Computed values

Task: estimate the r2SCAN+rVV10 result for the ligand transfer O* + MoF6 → O-MoF5* + F*, which hands F to a top Ti atom (originally bonded to 5 O) on adsorbate-free rutile-type TiO2(110) (A = 1.15 nm² per surface cell) (remark: sensitive to the slab's thickness).
Answer: Bader charge of the reacting Ti atom at the transition state 2.36 e, Bader charge of the reacting O atom at the transition state -1.09 e, Bader charge of the reacting Mo atom at the transition state 3.21 e and Bader charge of the reacting F atom at the transition state -0.65 e